crystal & space group & system & method & remark & energy of formation [eV] \\
\hline
Se$_3$Sn$_3$Te & #11 & neutral Se monovacancy (VSe) (4-fold site), 28-atom supercell, referenced to the pure elements & r²SCAN & - & 0.99 \\
GeZr$_2$ & #157 & neutral Ge monovacancy (VGe) (site 2 of 2), Ge-rich environment, 27 atoms per supercell & optB88-vdW & doubtful: it includes the strain energy of another functional's geometry & 3.58 \\
Co$_{11}$Ni$_2$Pd$_3$ & #6 & neutral Co monovacancy (VCo) (site 11 of 11), 32-atom supercell, referenced to the pure elements & r²SCAN & - & 1.44 \\
Ag$_5$Al & #123 & neutral Ag-on-Al antisite defect (AgAl), Ag-rich environment, 24 atoms per supercell & GGA-PBEsol & - & -0.07 \\
BaCu2GaS4 & I-42m & neutral C interstitial, 32-atom cell, from the pure elements & optB88-vdW & doubtful: it includes the strain energy of another functional's geometry & 3.27 \\
AlAu$_2$Ti$_5$ & #139 & neutral Al-on-Ti antisite defect (AlTi) (next to 2 Al, 4 Au and 6 Ti), 32-atom supercell, referenced to the pure elements & r²SCAN & - & -0.02 \\
Cu$_3$Pd$_7$ & #12 & neutral Pd monovacancy (VPd) (site 1 of 4), Pd-rich environment, 30 atoms per supercell & SOGGA & doubtful: it includes the strain energy of another functional's geometry & 1.79 \\
CNSc$_4$ & #10 & neutral interstitial N (N$_\text{i}$), 24-atom supercell, referenced to the pure elements & r²SCAN & - & -2.77 \\
Ag$_6$F$_8$Sr & #148 & neutral Ag monovacancy (VAg), 30-atom supercell, referenced to the pure elements & TM & doubtful: it includes the strain energy of another functional's geometry & 0.81 \\
Al$_2$AsGa$_2$Sb$_3$ & #8 & neutral Ga-on-Sb antisite defect (GaSb) (site 6 of 6), 48-atom supercell, referenced to the pure elements & MS0 & doubtful: it includes the strain energy of another functional's geometry & 2.14 \\
CuHg2InSe4 & Cm & neutral In vacancy, 32-atom cell, from the pure elements & PBEsol+D3(BJ) & doubtful: it includes the strain energy of another functional's geometry & 3.01 \\
AlAsInSb & #156 & neutral As-on-In antisite defect (AsIn), 36-atom supercell, referenced to the pure elements & r²SCAN & - & 1.89 \\